Computed values

Compound  Symmetry  System  Theory  Remark  E_form [eV per atom]
MgO6SnY2  P4/mmm  -  DFT (PBEsol)  -  -2.55
Al3P2Sb  P3m1  -  MACE-MPA-0 (machine-learned potential)  -  -0.42
Li7Ge2  Cmmm  -  rev-vdW-DF2  -  -0.31
CoNi3Si8  Pmmm  -  DFT (PBE)  -  -0.37
MnTe2Zn  P-3m1  -  DFT (PBE)  doubtful: it includes the strain energy of another functional's geometry  -0.09
Cd2SbCl  P3m1  -  DFT (PBEsol)  -  -0.29
RuIr2TaO8  Cmm2  -  DFT (PBE)  -  -1.35
Ti5Cr2N7  C2/m  C2/m order with 33% unlike pairs  revPBE  doubtful: it includes the strain energy of another functional's geometry  -1.20
half-Heusler HfNiSi  -  -  DFT (PBE)  -  -0.78
CaO8Pt3Sr  R3m  -  DFT (PBEsol)  doubtful: it includes the strain energy of another functional's geometry  -1.52
Pt2Se3S  -  sheet  DFT (PBEsol)  -  -0.38
Ge5Sn7  Pmm2  -  DFT (r2SCAN)  doubtful: it includes the strain energy of another functional's geometry  0.05